* FeNaCs2Cl6 double perovskite: PBEsol+SOC net spin moment 0.5 μB/atom